Computed values

compound, symmetry, functional, result
SrCaAu₂, P4/mmm, r2SCAN, Fermi-level density of states g(E_F) in the presence of SOC 0.71 per eV per atom
MgFeCo, Imma, r2SCAN, net magnetic moment μ 1.39 μ_B/atom
Hf2Ni9Ga, P4/mmm, r2SCAN, ω_p 2.28 eV; r.m.s. Fermi speed 2.43 ×10⁵ m/s; ρ_0 × λ 32.9 ×10⁻¹⁶ Ω m²; lowest plasma frequency ω_p 2.04 eV; largest principal plasma frequency 2.40 eV; electrical resistivity times electron mean free path (ρ·λ) for transport along the best axis 29.2 ×10⁻¹⁶ Ω m²
PdAg₂Au₈, C2/m, r2SCAN, L* 81; CIELAB red-green coordinate a* 4; CIE b* 9; CIELAB chroma 10
Ti₄Rh₁₅Sn, P4/mmm, r2SCAN, occupation n_5p per Sn atom 2.5; occupied Sn 5p band center relative to the Fermi level -4.39 eV
YNb₂N₄, Cmcm, r2SCAN, bulk resistivity times mean free path along the axis where the product is largest 99.0 ×10⁻¹⁶ Ω m²
ZrTiPd₁₄, P4/mmm, r2SCAN, Im ε_inter at ħω = 3 eV 18; Im ε_inter at ħω = 5 eV 5.8
La₃AgN₃, P4/mmm, r2SCAN, PDOS(E_F) of silver 4d orbitals per eV per atom of Ag 0.032; PDOS(E_F) of lanthanum 5d orbitals per eV per atom of La 0.43; PDOS(E_F) of lanthanum 4f orbitals per eV per atom of La 0.050; PDOS(E_F) of nitrogen 2p orbitals per eV per atom of N 0.057
Ra₃MgTaNbO₉, P3m1, r2SCAN, hull distance 0.0 meV atom⁻¹; cohesive energy (E_coh) 6.23 eV atom⁻¹; ρ_calc 8.67 g/cc; DFT+SOC formation energy -3.162 eV atom⁻¹
Ba4Bi3ZnO12, Im-3m, r2SCAN, atomic volume 15.3 Å³ per atom
CsAuCmTe3, Cmcm, r2SCAN+rVV10, Au–Te nearest-neighbor distance 2.74 Å; nearest-neighbour distance d(Cm–Te) 3.08 Å; Cs–Te nearest-neighbor distance 3.79 Å
K₂PbHgI₄, C2/m, r2SCAN+rVV10, occupation n_3p per K atom 6.0; barycentre of the filled part of the K 3p band referenced to the valence band edge E_v -13.01 eV; occupation n_6s per Pb atom 2.0; barycentre of the filled part of the Pb 6s band referenced to the valence band edge E_v -6.86 eV; occupation n_6p per Pb atom 1.6; occupation n_5d per Hg atom 10